reaction HCOOH* → CHOH* + O* on Ir(211) precovered with 1.6 hfac per nm², 1.82 nm² cell, hfac: hexafluoroacetylacetonate; RPBE//rev-vdW-DF2 (remark: not checked against measurements); reaction energy E_rxn, non-interacting separate adsorbates: -0.20 eV
H-covered Ru(0001) (θ = 1 ML, fcc sites), Ru atom (in a molecule with no bond to the surface; bonded to 10 C) of intact adsorbed Ru(EtCp)2, surface coverage 0.99 nm⁻²; r2SCAN on r2SCAN+rVV10 geometries (remark: a charge-transfer final state, so the main line may lie higher); Bader charge on Ru in the core-hole state, including the charge of the hole: 0.36 e; Bader electrons gained by the adsorbate upon core-hole creation (overestimates the charge transfer): 0.41
amorphous In-Ga-Zn-O (In:Ga:Zn = 5:1:6), O atom (bonded to 1 In and 3 Zn; 3.20 Å from the defect) at an O vacancy (charge 0; the missing O was bonded to 1 In and 2 Zn; nearest metals In at 1.3 Å, Zn at 1.7 Å, Zn at 2.7 Å, Zn at 2.8 Å and Zn at 3.2 Å); HSE06 on r2SCAN geometries (remark: such values missed their lab check; a learned potential made the glass; includes a lasting rearrangement of the glass); oxygen-17 quadrupolar coupling C_Q: 2.38 MHz
h-BN (monolayer, free-standing), defect: Ru_N; rev-vdW-DF2; lowest-energy charge state for a mid-gap Fermi level: 0.00 e
elemental silicon, substitutional Te neighboring a lattice vacancy, charge 0, spin 1, about C3v symmetry, nucleus: Te with 3 Si at 2.60 Å, part of the defect, 3.53 Å from the atom with the most spin; PBEsol on HSE06 geometries (remark: the ground state is unsure; the isotropic part lacks core polarization; in a test radical the isotropic part was over 25% off the all-electron value); ¹²⁵Te isotropic hyperfine parameter a: 89.4 MHz; anisotropic ¹²⁵Te hyperfine constant b (A∥ = a + 2b): -2.64 MHz
[Hf(C2O4)(OH)4]2- + C2H2O4 = [Hf(C2O4)2(OH)2(H2O)]2- + H2O (aqueous), ligand, in any protonation state: oxalate; r2SCAN-D4/SMD//B3LYP-D4 with no outer waters (remark: not checked against measurements, and ωB97M-V/SMD's mean absolute error on binding constants is 9.3 log units); log K at 25 °C: 18.4
surface reaction of adsorbed MoI4 with adsorbed H, giving adsorbed MoI3 and HI, on Si-terminated tetragonal MoSi2(112) carrying 7.3 pre-adsorbed H per nm², simulation cell of 1.24 nm² in the surface plane; RPBE//rev-vdW-DF2 (remark: the surface itself rearranges; the layer rearranges into a higher form than its reference, and a lower one may exist; the clean surface was searched harder than the layer; only an estimate, as no saddle converged); change in transition-state energy from the clean surface, with both energies relative to the gas: 2.10 eV
free-standing HfO2 slab (parent phase: tetragonal P42/nmc, orientation: (101), cation layers: 6), Ta/N codoped, 1 Ta for Hf and 1 N for O per 45 Å² cell, cation layer 2, clean, hkl relative to a 3.6 Å × 3.6 Å × 5.2 Å cell; r2SCAN+rVV10 (remark: not checked against measurements; includes the doped film's leaving its phase); mean doping-induced bond-vector change in cation layer 1 from the dopant-side face: 0.50 Å; mean doping-induced bond-vector change in cation layer 2 from the dopant-side face: 0.50 Å; mean doping-induced bond-vector change in cation layer 3 from the dopant-side face: 0.48 Å; mean doping-induced bond-vector change in cation layer 4 from the dopant-side face: 0.48 Å; mean doping-induced bond-vector change in cation layer 5 from the dopant-side face: 0.49 Å; mean doping-induced bond-vector change in cation layer 6 from the dopant-side face: 0.50 Å
interstitial O near the interface of amorphous HfO2 on amorphous In2O3, 2.5 Å into the amorphous HfO2 from interface 1, bonded to 2 Hf + 1 O at charge +2, bonded to 3 Hf at charge -2, Fermi level at the VBM of amorphous In2O3, against O2 molecules; HISS (remark: one site in one model; not checked against measurements); formation energy of the +1 charge state: -0.27 eV; formation energy of the 0 charge state: 0.67 eV
bare tetragonal SrTiO3(001), SrO-ended, ordered monolayer of the phosphonic acid C12H27O3P (R-PO(OH)2 → RPO3H* + H*, R = dodecyl, H* on a surface anion), grafting density 2.2 molecules/nm², 2 per simulation cell; rev-vdW-DF2 (remark: this kind of calculation missed its lab check; such tilts were far too large; protons moved, so the layer isn't quite the equation's product; includes a rearrangement of the surface); mean chain tilt from the substrate normal: 67 deg
pristine titanium (0001) substrate, surface Ti atom (bonded to 9 Ti, and to 2 O of the adsorbate; 0.2 Å above the adsorbate-free surface's top heavy atom; one of 2 alike) beside reacted RuO4 (split into ORu (on Ti) and 3 × O (on Ti)), surface coverage 0.84 nm⁻²; r2SCAN ΔSCF on r2SCAN+rVV10 geometries (remark: its lab check passed, but had no case like this; other products may be lower); Ti 2p3/2 core-level binding energy relative to E_F (calibrated against one experimental peak): 454.25 eV; Ti 2p3/2 BE shift from the substrate signal: 0.52 eV; initial-state term of ΔE_B(Ti 2p3/2) relative to the substrate line: 0.50 eV; final-state component of the Ti 2p3/2 CLS (referenced to the substrate line): 0.02 eV
Si3H8* → SiH3SiH2SiH2* + H* on Ni/Si-terminated NiSi(111) with 8.6 preadsorbed CO per nm², simulation cell of 1.16 nm² in the surface plane; harmonic transition-state theory on RPBE//rev-vdW-DF2 (remark: the surface itself rearranges; the layer rearranges into a higher form than its reference, and a lower one may exist; the saddle is mainly another motion than the bond's breaking; the reactant is unbound in this method, so this means little); log10 of the forward rate coefficient in s⁻¹ at 200 °C: -3.6; log10 of the forward rate coefficient in s⁻¹ at 300 °C: -0.9; log10 of the forward rate coefficient in s⁻¹ at 400 °C: 1.1
amorphous In-Zn-O with In:Zn = 1:2, O atom (bonded to 1 In and 3 Zn; 2.85 Å from the defect) at an O vacancy (charge 0; the missing O was bonded to 2 In and 1 Zn; nearest metals Zn at 1.6 Å, In at 1.7 Å, In at 1.8 Å, In at 3.3 Å and Zn at 3.6 Å); HSE06 on r2SCAN geometries (remark: such values missed their lab check; a learned potential made the glass); oxygen-17 quadrupolar coupling C_Q: -1.24 MHz
α-quartz silicon(IV) oxide (P3221), S substituting for O neighboring Zr substituting for Si, μ_tot(q = +3) = 1 μB, μ_tot(q = +2) = 0 μB, q = +3 in a metastable atomic configuration; HSE (remark: it has rearranged away from the named sites; an unsure charge correction; such values missed their lab check); reorganisation energy λ for q = +3, starting at the q = +2 equilibrium geometry: 1.15 eV; Huang–Rhys factor S for relaxation in charge state +3 from the geometry of charge state +2: 32; ħΩ (charge +3, +3/+2 configuration coordinate): 28 meV; reorganisation energy λ for q = +2, starting at the q = +3 equilibrium geometry: 1.46 eV; Huang–Rhys factor S for relaxation in charge state +2 from the geometry of charge state +3: 41; ħΩ (charge +2, +3/+2 configuration coordinate): 30 meV
hexagonal molybdenum monocarbide (P-6m2), titanium impurity atoms dissolved, element-rich limits at μ_i = μ_i(pure element) or where a vacancy formation energy reaches zero, other compounds neglected; RPBE on r2SCAN geometries (remark: the same calculation in r2SCAN missed its lab check); activation energy for Mo-vacancy-mediated diffusion at equilibrium under Mo-rich conditions, referenced to the most stable site: 8.23 eV; equilibrium E_a for Mo-vacancy-assisted diffusion from the ground-state site, C-rich: 7.86 eV
gaseous Ni(CO)3(py), name: tricarbonyl(pyridine)nickel; G0W0@ωB97X-D3(BJ)//ωB97X-D3(BJ) (remark: not checked against measurements); ionization energy of occupied level 7, counted from the highest, degenerate levels grouped: 14.0 eV; ionization energy of occupied level 8, counted from the highest, degenerate levels grouped: 14.6 eV; ionization energy of occupied level 9, counted from the highest, degenerate levels grouped: 14.7 eV; ionization energy of occupied level 10, counted from the highest, degenerate levels grouped: 15.2 eV; ionization energy of occupied level 11, counted from the highest, degenerate levels grouped: 15.3 eV; ionization energy of occupied level 12, counted from the highest, degenerate levels grouped: 15.6 eV
CdS (F-43m), in tension along [110], other stresses relaxed; r²SCAN; elastic strain energy per atom under a tensile strain of 1%: 0.4 meV atom⁻¹; elastic strain energy per atom under a tensile strain of 2.5%: 2.4 meV atom⁻¹; elastic strain energy per atom under a tensile strain of 5%: 9.1 meV atom⁻¹; elastic strain energy per atom under a tensile strain of 7.5%: 19.6 meV atom⁻¹; elastic strain energy per atom under a tensile strain of 10%: 33.1 meV atom⁻¹; elastic strain energy per atom under a tensile strain of 12.5%: 49.0 meV atom⁻¹
hydroxylated monoclinic HfO2(-111), with 2.3 terminal OH and 2.3 bridging OH per nm², surface O atom (bonded to 3 Hf, and to Al of the adsorbate; 1.6 Å below the adsorbate-free surface's top heavy atom) beside the adsorbed product of the step O-H* + O-AlMe(OiPr)* → (O)2Al(OiPr)* + CH4 (earlier: AlMe2(OiPr) monomer binds at O-H and loses Me as CH4), coverage 0.76 per nm²; HSE06 ΔSCF on r2SCAN+rVV10 geometries (remark: its lab check passed, but had no case like this; the product may have lower forms); O 1s binding energy (referenced to the vacuum level of the adsorbate-free surface, calibrated to one measured line): 535.37 eV; O 1s BE shift from the substrate signal: 0.17 eV
rhombohedral Bi2Se3 (R-3m), I on Se's site, on the 6c site with 3 Bi neighbours at a mean 2.85 Å, in the growth that favours it most, with chemical potentials relative to the elements of -1.06 eV for I and -0.73 eV for Se; r2SCAN+rVV10 with HSE06 band edges (remark: not checked against measurements); formation energy at the VBM for charge state +1: -0.11 eV; defect formation energy at mid-gap: 0.29 eV
uncoated MgO(100) substrate, ordered monolayer of the thiol C18H38S (R-SH → RS* + H*, R = octadecyl, H* on a surface anion); rev-vdW-DF2 (remark: this kind of calculation missed its lab check; at one density or more, protons moved, so the layer isn't quite the equation's product); most stable coverage by energy per molecule (among 3.25, 3.79 and 4.55): 4.55 molecules/nm²
gaseous SnCl4(OMe2), name: tetrachloro(dimethyl ether)tin; G0W0@ωB97X-D3(BJ)//ωB97X-D3(BJ) (remark: not checked against measurements); ionization energy of occupied level 2, counted from the highest, degenerate levels grouped: 11.6 eV; ionization energy of occupied level 3, counted from the highest, degenerate levels grouped: 11.8 eV; ionization energy of occupied level 4, counted from the highest, degenerate levels grouped: 12.1 eV; ionization energy of occupied level 5, counted from the highest, degenerate levels grouped: 12.3 eV; ionization energy of occupied level 6, counted from the highest, degenerate levels grouped: 12.8 eV; ionization energy of occupied level 7, counted from the highest, degenerate levels grouped: 13.9 eV
the gas-phase ligand exchange RhF6 + In(CH3)3 → Rh(CH3)F5 + In(CH3)2F; ωB97X-D3(BJ); internuclear separation of the reacting Rh–F bond in the first reactant: 1.81 Å; Rh–F Mayer bond order in the first reactant (reacting bond): 0.90; Hirshfeld charge of Rh in the first reactant: 1.05 e; reacting In-C bond distance in reactant 2: 2.15 Å; Mayer bond order of the reacting In-C bond in the second reactant: 1.03; Hirshfeld atomic charge q(In) in the second reactant: 0.60 e
triclinic Ge4SeS3 (P-1), La substituting for Ge, ordered alloy, Wyckoff position 2i, coordinated by 3 S at an average distance of 2.44 Å; HSE06 + a hydrogenic model with r2SCAN's band mass (remark: less sure for a partly filled d or f shell; this method missed its lab check); donor level (+1/0) above E_v: 1.61 eV; donor level (+1/0) below E_c: 0.03 eV
the reaction CF3C(O)CC(CF)O* → CF3C(O)CCO* + CF* on Rh(100); rev-vdW-DF2 (remark: not checked against measurements); reaction energy E_rxn, non-interacting separate adsorbates: -0.49 eV
(0001) face of AlN with three quarters of its outermost aluminum atoms bound to NH2 and the remainder to NH3, surface N atom (bonded to 2 H and Al, and to Al of the adsorbate; accepting an H bond from N, donating 2 H bonds to N; 0.1 Å above the adsorbate-free surface's top heavy atom) beside intact adsorbed AlEt3, surface coverage 1.00 nm⁻²; r2SCAN ΔSCF on r2SCAN+rVV10 geometries (remark: its lab check passed, but had no case like this; the slab has an unscreened polarization field; the slab's own field lowers the top's lines by roughly 0.55 eV against the substrate's); N 1s binding energy (referenced to the vacuum level of the adsorbate-free surface, calibrated to one measured line): 401.92 eV; N 1s BE shift from the substrate signal: 1.22 eV; initial-state term of ΔE_B(N 1s) relative to the substrate line: 0.63 eV
gas-phase abstraction Al(CH3CH(CH3)O)(CH3)2 + Br → Al(CH3C(CH3)O)(CH3)2 + HBr; ωB97M-V//ωB97X-D3(BJ); enthalpy change of the reaction at 298 K: 27.4 kJ mol⁻¹; Gibbs free energy of the products relative to the reactants at 100 °C and 1 bar: 16.3 kJ mol⁻¹; Gibbs free energy of the products relative to the reactants at 200 °C and 1 bar: 13.0 kJ mol⁻¹; Gibbs free energy of the products relative to the reactants at 300 °C and 1 bar: 9.6 kJ mol⁻¹; Gibbs free energy of the products relative to the reactants at 400 °C and 1 bar: 6.1 kJ mol⁻¹
O vacancy occupied by one H in amorphous indium–gallium–tin–zinc oxide with In:Ga:Sn:Zn = 2:1:1:2, average over sites; HISS (remark: a learned potential made the glass; not checked against measurements); energy change per H on filling the vacancy from H2 gas (negative if energy is released), charge state 0 when empty and +1 when filled, E_F = E_C: -0.24 eV; energy change per H on filling the vacancy from H2 gas (negative if energy is released), charge state +2 when empty and +1 when filled, E_F = E_C: -0.66 eV
gas-phase dissociation SbCl3(NHMe2)⁺ (in loosely held pieces) → SbCl2(NHMe2)⁺ + Cl; ωB97M-V//ωB97X-D3(BJ) (remark: not checked against measurements); dissociation energy at 0 K: 1.46 eV
amorphous Ga-Zn-O with Ga:Zn = 1:5, Ga atom (bonded to 4 O; 3.21 Å from the defect) at interstitial H (charge +1; as a hydroxyl; nearest metals Zn at 2.4 Å, Zn at 2.5 Å, Zn at 2.5 Å, Zn at 2.6 Å and Zn at 2.8 Å); r²SCAN (remark: not checked against measurements; a learned potential made the glass; includes a lasting rearrangement of the glass; without the cell's charged background, about 0.2 eV higher per unit of positive charge; with the core hole its sign may differ); initial-state chemical shift of the Ga 1s binding energy from its mean in the defect-free film: -0.34 eV; Ga 1s binding energy shift in the initial-state approximation, relative to the same atom without the defect: 0.00 eV
H transfer to the surface (SiHCl3* → SiCl3* + H*) on the Si-terminated NbSi2(10-12) slab with a preadsorbed Br layer of 6.5 atoms nm⁻², simulation cell of 1.53 nm² in the surface plane; RPBE//rev-vdW-DF2 (remark: the surface itself rearranges; the barrier may be too high, as the path starts above the reactants' lowest state; the layer rearranges into a higher form than its reference, and a lower one may exist; the reactant is unbound in this method, so this means little); energy barrier for the surface reaction from the adsorbed initial state: 2.37 eV
germanium, substitutional In neighboring a lattice vacancy, at the measured lattice, charge -2, spin 1/2, about C2h symmetry, nucleus: Ge with 4 Ge at 2.44 to 2.46 Å, 2.46 Å from the atom with the most spin, mean of 4 alike; DD-PBE0 on HSE06 geometries (remark: probably depends on the cell's size; sensitive to the k-mesh; rough, as it's sensitive to the k-mesh; the isotropic part lacks core polarization); isotropic hyperfine coupling A_iso of the ⁷³Ge nucleus: -1.99 MHz; anisotropic ⁷³Ge hyperfine coupling constant b (A∥ = a + 2b): -1.33 MHz
CoSi2 (Fm-3m), interstitial He, under 1 bar of He, if no compound forms; PBEsol on rescaled r2SCAN geometries (remark: not checked against measurements); log₁₀ solubility of He (He/host atomic ratio) at 100 °C: -32.1; log₁₀ solubility of He (He/host atomic ratio) at 400 °C: -20.9; log₁₀ solubility of He (He/host atomic ratio) at 800 °C: -15.8